| Formula | Symmetry | Functional | Remark | Intrinsic thermopower at 300 K [uV/K] | Intrinsic thermopower at 600 K [uV/K] | Intrinsic thermopower at 900 K [uV/K] |
|---|---|---|---|---|---|---|
| Bi2O2Te | I4/mmm | r2SCAN+SOC | The undoped crystal's own electrons and holes change the coefficient by 10 μV/K or more up to 10²⁰ per cm³ at 300 K, up to 10²⁰ at 600 K and up to 10²⁰ at 900 K, and the second set's often at heavier doping and lower temperature too. Those values, of which some even have their sign reversed, hang on the overlap, and on giving electrons and holes the same relaxation time. r2SCAN can close a real gap. HSE06 gives these bands a gap of 0.05 eV | 18 | -3 | -14 |
| GaAgTe$_2$ | P$\bar{4}$m2 | r2SCAN+SOC | The undoped crystal's own electrons and holes change the coefficient by 10 μV/K or more up to 10¹⁹ per cm³ at 300 K, up to 10¹⁹ at 600 K and up to 10²⁰ at 900 K, and the second set's often at heavier doping and lower temperature too. Those values, of which some even have their sign reversed, hang on the gap, and on giving electrons and holes the same relaxation time. r2SCAN usually makes a gap too narrow. HSE06 gives these bands a gap of 0.31 eV | -87 | -100 | -88 |